P (phosphorus), Sb_P defect in a sheet, with 3.12% antimony by r2SCAN (remark: doubtful) -> ionization energy 6.35 eV
LiSrIn3P4 (P-43m) by PBEsol -> lattice constant a 6.149 Å
GaB6As (C2), Va_B^{×} defect (site 11 of 12), calculated in a cell of 32 atoms by PBE -> density of states within about 0.4 eV of the Fermi level 0.120 states/eV per atom
β-germanium nitride by HSE06 -> calculated smallest direct gap 3.515 eV